DFT results

| crystal | symmetry | case | functional | remark | result |
|---|---|---|---|---|---|
| Mg3TeSe2 | P-3m1 | - | r2SCAN+rVV10 | - | binding energy of a hydrogen-like donor 13.5 meV; orbital radius of a hydrogen-like donor 28.5 Å; static permittivity that screens a point charge 18.5 |
| MgGa$_5$ | P6/mmm | (11$\bar{2}$1) surface | r2SCAN+rVV10 | - | work function 4.3 eV |
| HgZn2Te3 | Cc | - | G0W0 with spin-orbit coupling | - | calculated band gap 1.3 eV |
| Er$_2$Ti$_2$O$_7$ | Fd$\bar{3}$m | neutral O vacancy | r2SCANh | 4f moments left out | change of the net moment by a vacancy 0.00 μB |